First-principles data

Within PBEsol, the Au impurity on the (111) surface of copper in Fm-3m (unreconstructed, with the A step (close-packed, with a square microfacet), on the vicinal (557) surface with terraces 12.4 Å wide, one Au per 7.6 Å of step, with Au attached to the step as an adatom) (remark: converged only to about 0.04 eV) is found to have a ΔΦ relative to the clean surface of 0.03 eV.
An atomic I adsorbate on the (0001)-oriented surface of ruthenium metal in P6<sub>3</sub>/mmc (unreconstructed, with the A step (close-packed, with a square microfacet), on the vicinal (01-19) surface with terraces 10.5 Å wide on average, between A and B steps in turn, one I per 8.1 Å of step, with I in the terrace's middle, in an hcp hollow, bonded to 3 Ru of the terrace) was studied in PBEsol (remark: converged only to about 0.04 eV), where its ΔΦ relative to the clean surface equals -0.18 eV.